According to DFT (PBEsol), L12 Pt3Ag (Pm-3m) (uniaxial ε_[001] = -4.5%, ε_⊥ = 0) has a density of states within about 0.2 eV of the Fermi level of 0.837 states/eV per atom, a mean Fermi velocity of 4.519 10⁵ m/s, an energy relative to the unstrained cell of 31.81 meV/atom and a uniaxial stress, positive in tension of -15.53 GPa.